First-principles data

Compound, Space group, Functional, Result
Fe4Ti2O9, Cc, "r2SCAN+U with the gap of HSE06, with independent particles", film k at 365 nm 0.48; refractive index n of the film at 365 nm 2.56
BaYAgSe3, Cmcm, HSEsol, magnetic moment 0.0 Bohr magnetons per atom